First-principles data

Compound; Space group; System; Method; Volume per atom [A^3/atom]
monoclinic C2Cl6Zn; #14; at a pressure of 2 GPa; rVV10; 21.4